F1 Ir1 Se1 (space group R3m, #160) by r2SCAN+D3(BJ) => max. Γ phonon freq. (computed cell) 334.0 cm⁻¹
Ag2 Au2 S1 Se1 (space group Pm, #6) by PET-OMat-S+D3(BJ) (machine-learned potential) (remark: doubtful: it relaxed to a cell whose proportions differ from the given one's by over 8%) => max. Γ phonon freq. (computed cell) 310.6 cm⁻¹, formation energy referenced to the P21/m phases of AgAuS and AgAuSe 5.390 meV atom⁻¹
Ni3 Ru2 (space group C2/m, #12) by MACE-MPA-0 (machine-learned potential) => max. Γ phonon freq. (computed cell) 254.6 cm⁻¹
Hf2TiFe6Sn3 (space group Immm) by r2SCAN => max. Γ phonon freq. (computed cell) 279.2 cm⁻¹, formation energy referenced to the Fm-3m phases of TiFe2Sn and HfFe2Sn 7.021 meV atom⁻¹
Ag1 Au1 Ca1 Mg1 (space group Cm, #8) by PET-OMat-S (machine-learned potential) => max. Γ phonon freq. (computed cell) 235.7 cm⁻¹, formation energy referenced to the R-3m phases of CaMgAu2 and CaMgAg2 -14.34 meV atom⁻¹
Cl2 Hg1 Mn1 (space group C2/m, #12), under biaxial strain of +2.4% in the (010) plane, other dimensions fixed by r2SCAN => max. Γ phonon freq. (computed cell) 258.3 cm⁻¹, largest local spin magnetic moment μ_spin 4.565 Bohr magnetons
Pd2 Sn2 Sr1 (space group P-1, #2) by PET-OMAD-S (machine-learned potential) (remark: doubtful: the cells may differ in a second way, such as a distortion that only some of them made, so their differences needn't come from the stated change) => max. Γ phonon freq. (computed cell) 200.0 cm⁻¹
Al1 As6 Ga3 In3 Sb1 (space group Cm, #8) by r2SCAN => max. Γ phonon freq. (computed cell) 341.2 cm⁻¹, formation energy referenced to the Cm phases of In3Ga4SbAs6 and In3Al4SbAs6 -0.495 meV atom⁻¹
spinel Hf3N4 by r2SCAN => max. Γ phonon freq. (computed cell) 817.9 cm⁻¹
Ca2 O1 Sn1 Sr1 (space group P4/mmm, #123) by PBEsol => max. Γ phonon freq. (computed cell) 380.6 cm⁻¹
B1 La1 Ni1 Rh2 (space group P4/mmm, #123) by PET-OMat-S (machine-learned potential) => max. Γ phonon freq. (computed cell) 591.2 cm⁻¹
Cu1 Ga1 Hg2 S1 Se1 Te2 (space group P1, #1) by r2SCAN => max. Γ phonon freq. (computed cell) 296.3 cm⁻¹, formation energy referenced to the Cm phases of CuHg2GaTe3S and CuHg2GaSe3S 1.411 meV atom⁻¹
RbKTl2Br3Cl (space group Pm) by r2SCAN => max. Γ phonon freq. (computed cell) 123.4 cm⁻¹, formation energy referenced to the P2/m phases of RbKTl2Cl4 and RbKTl2Br4 3.955 meV atom⁻¹
Br5 Cs1 In1 Rb1 (space group Pmmm, #47) by HSE06 => max. Γ phonon freq. (computed cell) 194.9 cm⁻¹
Al1 Ir1 Pt1 Ta1 (space group R3m, #160), at the lattice parameters of TaIrCoAl by MACE-MPA-0 (machine-learned potential) => max. Γ phonon freq. (computed cell) 304.9 cm⁻¹
Cs1 N2 V1 (space group Fd-3m, #227) by PET-OMAD-S (machine-learned potential) => max. Γ phonon freq. (computed cell) 1037 cm⁻¹
Al1 Na3 P2 (space group Ibam, #72) by PBEsol => max. Γ phonon freq. (computed cell) 405.2 cm⁻¹
As3 Be1 Cd1 Sb1 Sn2 (space group Cm, #8) by r2SCAN => max. Γ phonon freq. (computed cell) 475.9 cm⁻¹, formation energy referenced to the I-42m phases of BeCdSn2As4 and BeCdSn2Sb4 14.09 meV atom⁻¹
Al2 Ga1 In1 La1 (space group Cmcm, #63) by MACE-MPA-0 (machine-learned potential) => max. Γ phonon freq. (computed cell) 311.4 cm⁻¹, formation energy referenced to the I4/mmm phases of LaGa2Al2 and LaIn2Al2 -3.263 meV atom⁻¹
Cs1 In1 O2 (space group R-3m, #166) by r2SCAN+D4 => max. Γ phonon freq. (computed cell) 466.4 cm⁻¹
Cd1 Pb2 S2 Te1 (space group Cm, #8) by PBEsol => max. Γ phonon freq. (computed cell) 223.2 cm⁻¹
Cs1 Ge1 S2 Se1 (space group P1, #1) by r2SCAN => max. Γ phonon freq. (computed cell) 480.5 cm⁻¹
BaInZnGa2 (space group F222) by MACE-MPA-0 (machine-learned potential) => max. Γ phonon freq. (computed cell) 194.0 cm⁻¹
Hg1 Mg3 Se4 (space group Amm2, #38) by r2SCAN => max. Γ phonon freq. (computed cell) 313.0 cm⁻¹